Calculated properties

Calculations on the reaction O-H* + Ru(tmm)(CO)3 → O-Ru(CO)3(tmm·H)* (Ru(tmm)(CO)3 = tricarbonyl(trimethylenemethane)ruthenium) at a full inhibitor layer of (dimethylamino)dimethyl(octyl)silane (bound by SiMe2(nOct)(NMe2) + H* → SiC10H23* + C2H7N; 2.8 per nm²), less one molecule per cell, on amorphous SiO2 with 4.1 OH per nm² (1.45 nm² cell, gas at 10 Pa) with transition-state theory on HSE06-D3(BJ)//r2SCAN+rVV10 (remark: not checked against measurements; one patch of a glass that a learned potential made; the reference layer relaxed to a lower form; the slab has a lower form; with estimated vibrations) yield an Arrhenius E_a of the reaction from the adsorbed state at 250 °C of 1.62 eV, a log k (base 10, k in s⁻¹) for the surface reaction from the adsorbed state at 250 °C of -3.6, a decadic logarithm of the reverse reaction rate constant, k in s⁻¹, at 250 °C of 0.2 and a log10 of the site-normalized forward reaction rate in s⁻¹ at 250 °C, treating the reaction as irreversible of -11.7.

Calculations on the reaction HfCl4 → HfCl3* + Cl* at a full inhibitor layer of CF3C2H4SH (bound by CF3C2H4SH → C3H4SF3* + ½ H2; 6.1 per nm²), less one molecule per cell, on bare Cu(111) (1.48 nm² cell) with r2SCAN+rVV10 (remark: not checked against measurements; the inhibitors move aside, over an unknown barrier; the reference layer relaxed to a lower form) yield a reaction energy to the adsorbed products, relative to the separated reactants of 0.88 eV.

Calculations on Si2Cl6 adsorbed on a full inhibitor layer of butanethiol (bound by BuSH → C4H9S* + ½ H2; 5.6 per nm²), less one molecule per cell, on pristine (100) surface of TiN (1.78 nm² cell) with optB88-vdW//r2SCAN+rVV10 (remark: not checked against measurements; the reference layer relaxed to a lower form) yield a ΔE_ads for the molecularly adsorbed state (negative = stable) of -0.62 eV.

With transition-state theory on r2SCAN+rVV10, we obtain for the reaction [C4H9S]* + MoO2Cl2 → Cl* + [C4H9S]MoO2Cl* at a full inhibitor layer of butanethiol (bound by BuSH + OH* → C4H9S* + H2O; 3.8 per nm²), less one molecule per cell, on hydroxylated (1̄11) surface of monoclinic HfO₂ with terminal and bridging OH coverages of 2.3 and 2.3 nm⁻², respectively (1.31 nm² cell, gas at 10 Pa) (remark: not checked against measurements; from a constrained structure, not a true saddle; in the adsorbed product the ligand only bridges to the surface; with estimated vibrations) a decadic logarithm of the reverse reaction rate constant, k in s⁻¹, at 400 °C of 7.6.